- nickel substituted on a Ti site at the CSL interface between C54-type TiSi₂(001) and Si-terminated 3C-SiC(111), interfacial area of 0.59 nm² per solute, 3:7 surface-cell matching, rotated 10.7°, strains of 1.6% and 1% applied to SiC, a the shortest and c the longest lattice axis: RPBE (remark: not checked against measurements; an idealized interface, with no sites tried inside the SiC) min E_seg vs. substitutional solute in bulk TiSi₂ (E_seg < 0: segregation favored) -1.46 eV